DFT results

compound  space group  case  theory  result
Bi3SbSeTe5  Pm  +0.5% biaxial strain in the (001) plane  MACE-MPA-0+D3(BJ) (machine-learned potential)  E(ε) − E(0) 0.272 meV/atom; average in-plane stress (tensile positive) 0.267 GPa
Pb₄AtI₇  Cm  -  r2SCAN meta-GGA  hole conductivity effective mass (directional harmonic mean) 0.884 m_e
xenon (Xe)  Fmmm  -  PET-OMat-S+D3(BJ) (machine-learned potential)  cell volume per atom 68.2 Å^3/atom
PbSrSCl₂  P2/m  fixed SrCaSCl₂ cell  SOGGA11-X  computed energy gap 4.59 eV